DFT results

Compound, Case, Method, Remark, Result
"H-covered Si(001)-(2×1) with rebonded SB step edges, apart from the reacting sites", "reaction SiH3Cl(g) → SiH2Cl* + H* (dissociative adsorption) at two neighbouring rebonded atoms at a step's foot (bare Si and bare Si), A = 4.73 nm² per surface cell", HSE06-D3(BJ)//r2SCAN+rVV10, r2SCAN+rVV10 missed its lab check on barriers; a barrierless path may exist, "activation barrier from the adsorbed state 0.02 eV; energy of the transition state above the separated reactants -0.44 eV; reverse activation energy 2.28 eV; energetic span δE, max(Ej − Ei) with state j after state i 0.02 eV"
noncrystalline SiO2 surface with 4.1 OH per 100 Å², "etch step (*O)3SiF + CH3F(g) → (*O)2SiF2 + *OCH3 (CH3F breaking the Si-O back bond), 1.45 nm² slab cell, reaction at the Si with starting bonds of 1.58 Å to F and 1.60, 1.61 and 1.63 Å to O, of which the 1.63 Å one is cleaved", r2SCAN+rVV10, "this method missed its lab check on barriers; one patch of a glass that a learned potential made; one site of one small amorphous model; the reference surface relaxed to a lower form; the surface is metastable, as it has a lower form", energy barrier from the adsorbed reactants to the transition state 2.51 eV; ΔETS vs. isolated reactants 2.08 eV; reverse activation energy 3.54 eV; overall barrier height (largest energy of any state relative to any preceding state) 2.51 eV
otherwise H-covered Si(001)-2×1, "reaction Br* + H* → HBr(g) (recombinative desorption) at neighbouring atoms of two dimers in one row (Ge-Br and Ge-H), 2.36 nm² cell", HSE06-D3(BJ)//r2SCAN+rVV10, r2SCAN+rVV10 missed its lab check on barriers; no saddle was found, ΔE‡ 2.65 eV
H-covered Ge(001)-2×1, "reaction SiCl2(g) + H* → SiHCl2* (insertion in a surface bond) at a surface Ge atom, A = 2.56 nm² per surface cell", ωB97M-V//r2SCAN+rVV10 with a CCSD(T) cluster correction, not checked against measurements, "activation barrier from the adsorbed state 0.79 eV; energy of the transition state above the separated reactants 0.21 eV; reverse activation energy 2.34 eV; energetic span δE, max(Ej − Ei) with state j after state i 0.79 eV"
a-Al2O3 with F at an areal density of 7.2 × 10¹⁴ cm⁻², "etch step *AlF2 + *O + HF(g) + H2O(g) → *AlF2-F + *O-H + H2O(g) (HF splitting its H-F bond over AlF2 and O, with H2O as the proton's relay), Al site with initial bonds d(Al–F) = 1.65 and 1.72 Å, d(Al–O) = 1.79 and 1.82 Å, A_cell = 1.11 nm²", HSE06-D3(BJ)//r2SCAN+rVV10, "not checked against measurements; a higher saddle may lie on the way; one patch of a glass that a learned potential made; one site of one small amorphous model; other bonds change too; the barrier may be largely the molecule's release from another site; the saddle covers only a later part of the step; the surface is metastable, as it has a lower form", energy barrier from the adsorbed reactants to the transition state 0.71 eV; ΔETS vs. isolated reactants -1.44 eV
"NH2/NH-terminated β-Si3N4(0001) (6.0 NH2 nm⁻², 6.0 NH nm⁻²)", "reaction N-H* + HfCp(NMe2)3 → N-Hf(NMe2)3* + CpH (first ligand exchange), A = 1.50 nm² per surface cell", ωB97M-V//r2SCAN+rVV10, r2SCAN+rVV10 missed its lab check on barriers; a higher saddle may lie on the way, "activation barrier from the adsorbed state 2.34 eV; energy of the transition state above the separated reactants 1.48 eV; reverse activation barrier measured from the adsorbed final state 1.57 eV; overall barrier height, largest energy difference between any state and a later, higher one, counting desorption 2.34 eV"
"hydroxylated m-HfO2(-111), OH_t = 2.3 nm⁻² and OH_br = 2.3 nm⁻² (t = terminal, br = bridging)", "reaction OH* + EtSH → SEt* + H2O (surface group's replacement), A = 1.31 nm² per surface cell", r2SCAN+rVV10, not checked against measurements; the barrier may be largely the molecule's release from another site, "activation barrier from the adsorbed state 0.33 eV; energy of the transition state above the separated reactants -0.79 eV; reverse activation barrier measured from the adsorbed final state 0.25 eV; overall barrier height, largest energy difference between any state and a later, higher one, counting desorption 1.20 eV"
"AlN(0001), with NH2 on three in four of the top Al atoms and NH3 on the rest", "reaction N-H* + HfCp(NMe2)3 → N-Hf(NMe2)3* + CpH (HfCp(NMe2)3 = (cyclopentadienyl)tris(dimethylamido)hafnium), 1.00 nm² cell", optB88-vdW//r2SCAN+rVV10, r2SCAN+rVV10 missed its lab check on barriers; a lower path may exist; the polar slab has an unscreened field, Ea from the adsorbed state 3.16 eV; saddle-point energy relative to the isolated reactants 2.17 eV